Q³ α-cristobalite SiO2(101) surface (4.9 SiOH nm⁻²), band of the O-H stretch of hydrogen-bonded OH bonded to Si (the lower in wavenumber of 2 such; 2 modes per cell) at the reacting site after the step Ge-O-H* + HfCl4 → Ge-O-HfCl3* + HCl (earlier: GeCl4 binds at O-H and loses Cl as HCl, then H2O replaces the grafted group's Cl with OH, releasing HCl (three times)), 1.6 nm² cell | r²SCAN+rVV10 (remark: such values missed their lab check in r2SCAN+rVV10; the product may have lower forms) | harmonic wavenumber (intensity-weighted mean) 3498 cm-1 | harmonic wavenumber with D in place of H 2548 cm-1